## Cr3TiTe8 (R-3m)
r2SCAN+rVV10 results
volume: 27.0 Å³ per atom